Simulation summary

Ga3AlP4 [R3m], at 3 GPa by GFN1-xTB (tight binding) → volume 21.3 Å³/atom